Computed values

## Ta(CH3O)5 adsorbed on N-terminated ε-TaN(10-11)
optB88-vdW//rev-vdW-DF2 results
remark: the same calculation in rev-vdW-DF2 missed its lab check; some starts fell apart, so it may be short-lived
energy of adsorption (negative = exothermic): -4.81 eV
E_form using solid Ta and CH4, H2O and H2 gases as references: -3.32 eV

## NH2 adsorbed on bare IrO2(110), coverage 0.83 per nm², intact
RPBE results
remark: the same calculation in r2SCAN+rVV10 missed its lab check; the thin slab distorts
adsorption energy, defined as E(adsorbate/surface) − E(surface) − E(free adsorbate): -2.66 eV

## SiH2Cl2 adsorbed on Si(100)-(2×1), with one Br on each dimer atom, coverage 0.85 per nm², intact
r²SCAN+rVV10 results
remark: not checked against measurements
adsorption energy, defined as E(adsorbate/surface) − E(surface) − E(free adsorbate): -0.27 eV

## adsorbed RuO4 on a bare monoclinic HfO2 (001) surface, molecular adsorption, coverage 0.95 nm⁻²
rev-vdW-DF2//r²SCAN+rVV10 results
remark: not checked against measurements; the surface is metastable, as it has a lower form; a bond of the surface opens
adsorption energy, defined as E(adsorbate/surface) − E(surface) − E(free adsorbate): -2.20 eV

## CH3 adsorbed on Ni-terminated δ-Ni2Si(100) (axes b < a < c) precovered with 7.6 CH3 per nm², 1.05 nm² surface supercell
rev-vdW-DF2 results
remark: this method missed its lab check on clean surfaces; the layer rearranges into a higher form than its reference, and a lower one may exist; the search may have missed a lower arrangement of the layer
energy of adsorption (negative = exothermic): -0.92 eV
ΔΔE_ads vs. clean surface (positive = weaker binding): 1.26 eV

## SiF4 on fluorinated cubic bixbyite Y2O3(111) with F_br at 3.1 nm⁻², molecular adsorption, coverage 0.52 nm⁻²
r²SCAN+rVV10 results
remark: not checked against measurements
adsorption energy, defined as E(adsorbate/surface) − E(surface) − E(free adsorbate): -2.23 eV

## CH2CCHCCH/Ir(100)
optB88-vdW//rev-vdW-DF2 results
remark: the same calculation in rev-vdW-DF2 missed its lab check
energy of adsorption (negative = exothermic): -5.51 eV
ΔE_form (ref. CH4(g) and H2(g)): 3.73 eV

## GaEt3 adsorbed on bare In0.5Ga0.5As(110), coverage 0.69 per nm², intact
RPBE-D3//r²SCAN+rVV10 results
remark: the same calculation in r2SCAN+rVV10 missed its lab check; the alloy is an ordered stand-in
adsorption energy, defined as E(adsorbate/surface) − E(surface) − E(free adsorbate): -1.04 eV

## SiH3CH3 adsorbed on Si-terminated C54-TiSi2(111) precovered with 3.9 (Cp) per nm², 1.82 nm² surface supercell
optB88-vdW//rev-vdW-DF2 results
remark: the same calculation in rev-vdW-DF2 missed its lab check on clean surfaces; the layer has a lower arrangement that the search missed
energy of adsorption (negative = exothermic): -0.43 eV

## CH3CHCHC(CH3)O adsorbed on Al/Cu-terminated θ-CuAl2(101)
rev-vdW-DF2 results
remark: this method missed its lab check
energy of adsorption (negative = exothermic): -1.79 eV
formation energy E_f with respect to gaseous CH4, H2O and H2: 3.61 eV

## N2H4 adsorbed on bare bixbyite-structured In2O3(111), molecular adsorption, coverage 0.56 nm⁻²
r²SCAN+rVV10 results
adsorption energy, defined as E(adsorbate/surface) − E(surface) − E(free adsorbate): -1.58 eV

## Al(iPr-amd)(C2H5)2 adsorbed on Al-terminated Ni2Al3(10-11), iPr-amd: N,N'-diisopropylacetamidinate
optB88-vdW//rev-vdW-DF2 results
remark: the same calculation in rev-vdW-DF2 missed its lab check; some starts fell apart, so it may be short-lived
energy of adsorption (negative = exothermic): -1.93 eV
E_form using solid Al and CH4, NH3 and H2 gases as references: 5.93 eV